Simulation summary

r2SCAN+rVV10 run on 2D α-In2Se3-like AlInSSe2 with the bottom-to-top atomic sequence Se-Al-S-In-Se, the polar form is the one with its fourfold metal below, in the reversed form with its fourfold metal above, on the polar form's lattice (remark: not checked against measurements) finished: total-energy difference E − E(polar) = 366.30 meV per 5-atom cell, electric potential of the vacuum above relative to the vacuum below = 1.742 V
DFT-r2SCAN run on Ga2Te3 (monolayer, structure type α-In2Se3), in a form that is polar, but stacked as AbBaC, on its own relaxed lattice (remark: not checked against measurements; the gap closes away from the polar form, so it's sensitive to the k-mesh; the polar form is unstable) finished: total-energy difference E − E(polar) = 11.55 meV per 5-atom cell